Simulation summary

[DFT-PBE] CoAl6 (Immm), (001) surface, 9.8 Å film: electron work function = 4.1 eV
[DFT-PBE] orthorhombic La3NbO7 (Cmcm): E_f = -3.3 eV per atom
[rev-vdW-DF2] monoclinic CdNi2Br6 (C2/m): electron effective mass m* = 1.82 m_0
[rigid-ion Morse (force field)] tetragonal Zr3SnO8 (I-42m): highest zone-center phonon frequency of the computed cell = 895.3 cm-1
[r2SCAN+D3(BJ)] trigonal In6SbAs2P3 (P31m): E_f = -0.3 eV per atom
[DFT-r2SCAN] tetragonal Si2SnGe (P-4m2): theoretical widest gap in the density of states around E_F = 0.409 eV, theoretical electronic gap between occupied and empty levels = 0.409 eV
[DFT-r2SCAN] Ga2NAs (P3m1): average DOS within approximately ±0.4 eV of the Fermi level = 0.106 states/eV per atom
[rev-vdW-DF2] trigonal TaWS4 (P-3m1): E_f = -1.1 eV per atom
[DFT (LDA)] orthorhombic HfSnO4 (Pmn2_1), Pb at the Sn position, 1 in 4: energy of substitution = 2.7 eV
[DFT-HSE06] titania-II (Pbcn), (001) face, 4.9 Å film: conduction band minimum below the vacuum level = 4.0 eV; vs observed: TiO2 (rutile, P42/mnm): electron affinity 4 eV (single crystal, vacuum-reduced n-type, derived using Au work function 4.9 eV, Au Schottky barrier height)
[DFT-r2SCAN] monoclinic Ni3In2Sb2 (C2/m): shortest nearest-neighbor distance = 2.486 Å
[DFT (LDA)] L10 NiFe (P4/mmm), (110) surface, 7.0 Å film (remark: doubtful: it includes the strain energy of another functional's geometry): surface energy = 3.1 J m⁻²